A surface O atom (bonded to 2 Zr, and to Hf of the adsorbate; 0.3 Å below the adsorbate-free surface's top heavy atom) beside the adsorbed product of the step O-Hf(NEtMe)3* + H2O → O-Hf(NEtMe)2(OH)* + HNEtMe (earlier: Hf(NEtMe)4 binds at O-H and loses NEtMe as HNEtMe) on hydroxylated monoclinic ZrO$_{2}$ (001) facet with 7.5 μ-OH groups per nm² (coverage 0.93 per nm²) was studied in r2SCAN+rVV10 (remark: the product may have lower forms), where its shortest bond length O-Zr equals 2.03 Å, its longest bond length O-Zr equals 2.11 Å and its bond length O-Hf (to the adsorbate) equals 2.21 Å.